First-principles data

formula, functional, remark, activation barrier from the separately adsorbed reactants [eV]
CH3CH2C(O)CHCHCCHCH* + O* → CH3CH2C(O)CCHCCHCH* + OH* step on the (110) surface of Mo, optB88-vdW//rev-vdW-DF2, the same calculation in rev-vdW-DF2 missed its lab check, 1.47
the reaction cyclo[C(C(CH)(CH3))CHCHC(CH2)CHCH]* + O* → cyclo[C(C(C)(CH3))CHCHC(CH2)CHCH]* + OH* on Ru(10-11), r²SCAN+rVV10//rev-vdW-DF2, the same calculation in rev-vdW-DF2 missed its lab check, 1.46